First-principles data

formula & space group & theory & result \\
\hline
orthorhombic IrSeBr & Pmn21, #31 & HSE06 & calculated least direct gap 1.30 eV \\
rhombohedral Co2Cs2O5 & R-3m, #166 & r²SCAN+rVV10 & density 4.67 g/cm³; cohesive energy 4.21 eV/atom \\
orthorhombic PdCs2P2 & Cmcm, #63 & PBE & volume 33.1 Å³ per atom \\
tetragonal CuSrO2 & P42/mmc, #131 & r²SCAN linear response, mean field & mean-field Néel temperature by linear response 431 K \\
hexagonal Pb3Pd2Ba & P6/mmm, #191 & r²SCAN & net magnetic moment 0.00 μB per atom \\
trigonal HfMnBr6 & P-31c, #163 & r²SCAN+U+rVV10 & density 4.97 g/cm³; energy above competing phases -12 meV/atom \\
orthorhombic MnMg2H7 & Cmcm, #63 & PBE & net magnetic moment 0.00 μB per atom \\
Ra2SbSe & I41/amd & r²SCAN & net magnetic moment 0.00 μB per atom \\
Co3Pd & P63/mmc & r²SCAN & net magnetic moment 1.50 μB per atom \\
orthorhombic MoLiCs2Cl6 & Imm2, #44 & r²SCAN+U+rVV10 & density 3.53 g/cm³; energy above competing phases 30 meV/atom \\
orthorhombic Ta2CaO4 & Pnnm, #58 & r²SCAN & shear modulus 113 GPa; Young's modulus 279 GPa \\
hexagonal Mn4Cr3C3 & P63mc, #186 & PBE & net magnetic moment 0.00 μB per atom \\
tetragonal CuBaRbC4 & I4mm, #107 & r²SCAN & net magnetic moment 0.00 μB per atom \\
orthorhombic TaBrCl4 & Pmmn, #59 & HSE06 & calculated least direct gap 4.04 eV \\
orthorhombic ZrBaSe3 & Pnma, #62 & r²SCAN & shear modulus 30 GPa; Young's modulus 78 GPa \\
monoclinic KSbO2 & C2/c, #15 & HSE06 & calculated least direct gap 3.06 eV; density 4.10 g/cm³; energy above competing phases -34 meV/atom \\
cubic PbCsCl3 & Pm-3m, #221 & HSE06 & calculated least direct gap 2.65 eV \\
Eu4Be3Si5 & P-6m2 & r²SCAN & largest atomic moment 6.78 μB; magnetisation 1.40 T; size of the spin polarisation at Fermi level 83 %; lead of parallel spins over the best other order 31 meV per magnetic atom \\
Cs3Ag3As2 & R-3m & r²SCAN & volume 33.4 Å³ per atom \\
trigonal Co2OCl2 & P-3m1, #164 & HSE06 & calculated least direct gap 3.86 eV \\
monoclinic Mn5Li2O11 & C2/m, #12 & r²SCAN+U & volume 10.3 Å³ per atom \\
SmHoIn2O6 & Amm2 & optB86b-vdW & volume 12.7 Å³ per atom \\
InS & Pnnm & r²SCAN & net magnetic moment 0.00 μB per atom \\
tetragonal Nb2LaNaO7 & I-4m2, #119 & r²SCAN & net magnetic moment 0.00 μB per atom \\